r²SCAN run on Al7BN8 in Cm, no. 8, potassium in an interstitial position, an ordered alloy (remark: the guest may have taken a host atom's site; may be far off, from a poor partition) finished: Bader charge of the K atom (defect charge 0) = 0.69 e
r²SCAN run on Ga7AlAs8 in F-43m, no. 216, potassium substitutional on aluminum, an ordered alloy finished: Bader charge of the K atom (defect charge 0) = 0.72 e, Bader charge of the K atom (defect charge -2) = 0.71 e
r²SCAN run on ZnSe, potassium substitutional on zinc finished: Bader charge of the K atom (defect charge +1) = 0.79 e, Bader charge of the K atom (defect charge -1) = 0.75 e